Computed values

MnIrB in Pnma; r²SCAN; K<sub>0</sub>: 216 GPa
RhSeF in P6<sub>3</sub>mc; HSE06; calculated band gap: 2.26 eV
NaCaCoF6 in P321; r2SCAN+U (remark: the magnetic order is undecided); largest atomic magnetic moment: 3.17 μ_B; spontaneous magnetization: 0.13 T; energy change from FM to the most stable non-FM ordering: -0.1 meV per magnetic atom
Ca<sub>2</sub>Ru<sub>3</sub>O<sub>8</sub> in C2/m; r²SCAN; resultant moment per magnetic site with spin orientations relaxed: 0.00 μ_B
Rb<sub>2</sub>BaI<sub>4</sub> in I-42d; r²SCAN; formation enthalpy: -1.88 eV per atom
SrRu<sub>2</sub>O<sub>4</sub> in I4<sub>1</sub>/amd; r²SCAN; net magnetization: 0.00 Bohr magnetons per atom
LaNbSn<sub>2</sub> in I4<sub>1</sub>/amd; r²SCAN; formation enthalpy: -0.54 eV per atom
Sc<sub>2</sub>OsCd in Pm-3m; r2SCAN+rVV10; K<sub>0</sub>: 118 GPa
Cr<sub>2</sub>NiIn in R-3m; r²SCAN; net magnetization: 0.00 Bohr magnetons per atom
LaRuF<sub>7</sub> in P2/c; r2SCAN+rVV10; calculated band gap: 0.82 eV
Al<sub>2</sub>ZrS<sub>5</sub> in P-3m1; r2SCAN+rVV10; net magnetization: 0.00 Bohr magnetons per atom
AsF<sub>5</sub> in P6<sub>3</sub>/mmc; r²SCAN; formation enthalpy: -2.22 eV per atom